First-principles data

Task: estimate the r²SCAN result for RbCl2F8 (C2/m).
Answer: net magnetic moment 0.00 μB/atom

Task: estimate the B3LYP result for CePt₂ (Fd3̄m, no. 227).
Answer: net magnetic moment 0.35 μB/atom

Q: What does r²SCAN+rVV10 give for K₂YNpS₄ (P2/m, no. 10)?
A: The net magnetic moment is 0.00 μB/atom.

Task: estimate the r²SCAN result for CoInUS₃ (Cmcm, no. 63).
Answer: net magnetic moment 0.00 μB/atom

Task: estimate the r²SCAN result for La₄RhAu (P4/mcc, no. 124).
Answer: net magnetic moment 0.00 μB/atom

Q: What does r²SCAN+rVV10 give for Ba₄P₂I (R3̄m, no. 166)?
A: The net magnetic moment is 0.00 μB/atom.

Task: estimate the r²SCAN+rVV10 result for RbLiCuBr₄ (P1̄, no. 2).
Answer: net magnetic moment 0.00 μB/atom

Q: What does r²SCAN give for Sr₂Al (I4/mmm, no. 139)?
A: The net magnetic moment is 0.00 μB/atom.

Task: estimate the r²SCAN+rVV10 result for CuNb₂Se₄S₂ (C2/m, no. 12).
Answer: net magnetic moment 0.00 μB/atom

Task: estimate the r²SCAN result for Na₄UPu₃S₈ (R3̄m, no. 166).
Answer: net magnetic moment 1.12 μB/atom

In experiments on GdCo5 (P6/mmm), the saturation moment per atom is 0.217 μB (CaCu5 type, 1.4 K).
Q: What does r²SCAN give for GdCo5 (P6/mmm)?
A: The net magnetic moment is 0.14 μB/atom.

Task: estimate the r²SCAN+rVV10 result for La4SbAs2 (Cmcm).
Answer: net magnetic moment 0.00 μB/atom

Task: estimate the r²SCAN result for Fe₅O₈ (C2/m, no. 12).
Answer: net magnetic moment 0.15 μB/atom

Q: What does r²SCAN give for Sr₅NbN₄F₂ (Amm2, no. 38)?
A: The net magnetic moment is 0.00 μB/atom.

Q: What does r²SCAN give for La₃TaN₄ (Pmn2₁, no. 31)?
A: The net magnetic moment is 0.00 μB/atom.

Task: estimate the r²SCAN+rVV10 result for Ca₅P₃ (I4/mcm, no. 140).
Answer: net magnetic moment 0.00 μB/atom

Q: What does r²SCAN give for Ca₈AgZn₂ (C2/m, no. 12)?
A: The net magnetic moment is 0.00 μB/atom.

Task: estimate the r²SCAN result for FeCoSi (P-3m1).
Answer: net magnetic moment 1.00 μB/atom

Task: estimate the r²SCAN result for Cs2KNp2O7 (P21).
Answer: net magnetic moment 0.00 μB/atom

Task: estimate the r²SCAN+rVV10 result for Rb₆OBr₃ (R3̄c, no. 167).
Answer: net magnetic moment 0.00 μB/atom

Task: estimate the r²SCAN result for Ba₅Si₂Bi (I4/mcm, no. 140).
Answer: net magnetic moment 0.00 μB/atom

Task: estimate the r²SCAN result for Cs₂BaPu₃O₁₂ (P1̄, no. 2).
Answer: net magnetic moment 0.11 μB/atom

Q: What does r²SCAN+rVV10 give for RbUS₂ (R3̄m, no. 166)?
A: The net magnetic moment is 0.75 μB/atom.

Q: What does r²SCAN give for La₂RhAl₄Ge₂ (I4/mmm, no. 139)?
A: The net magnetic moment is 0.00 μB/atom.

Q: What does r²SCAN+rVV10 give for Ba₄RhS (C2/m, no. 12)?
A: The net magnetic moment is 0.00 μB/atom.

Q: What does r²SCAN+U give for Mn₃CrP₆Te₂O₂₄ (P1, no. 1)?
A: The net magnetic moment is 0.00 μB/atom.

Q: What does r²SCAN give for CsPoF6 (R-3m)?
A: The net magnetic moment is 0.00 μB/atom.

Task: estimate the HSE06+D3 result for covellite CuS (P6₃/mmc, no. 194).
Answer: net magnetic moment 0.00 μB/atom

Task: estimate the r²SCAN result for Y₄Ga₃Sn (Imm2, no. 44).
Answer: net magnetic moment 0.02 μB/atom

Q: What does r²SCAN+rVV10 give for Ba₄RhP (C2/m, no. 12)?
A: The net magnetic moment is 0.00 μB/atom.

Task: estimate the r²SCAN result for BaLa2Ru (R-3m).
Answer: net magnetic moment 0.00 μB/atom

Q: What does r²SCAN+U give for RbK2CrF8 (P2/m)?
A: The net magnetic moment is 0.17 μB/atom.